Formula  Case  Method  Remark  Result
bare TiN(100)  surface Ti atom (bonded to 5 N, and to F of the adsorbate; 0.1 Å below the adsorbate-free surface's top heavy atom; one of 4 alike) beside intact adsorbed SiF4, coverage 0.86 per nm²  r2SCAN ΔSCF on r2SCAN+rVV10 geometries  its lab check passed, but had no case like this  Ti 2p3/2 BE shift from the substrate signal 0.07 eV; initial-state part of BE(Ti 2p3/2) − BE(substrate Ti 2p3/2) 0.17 eV; final-state contribution to the Ti 2p3/2 core-level shift relative to the substrate peak -0.10 eV
clean C54-TiSi₂(001)  surface Ti atom (bonded to 7 Si, and to Ga of the adsorbate; level with the adsorbate-free surface's top heavy atom) beside reacted GaEt3 (split into C4H10Ga (on Si and Ti) and C2H5 (on Si and Ti)), coverage 0.64 × 10¹⁴ cm⁻²  PBEsol ΔSCF on r2SCAN+rVV10 geometries  its lab check passed, but had no case like this; the thin slab distorts; the surface is metastable, as it has a lower form; other products may be lower  Ti 2p3/2 BE shift from the substrate signal 0.57 eV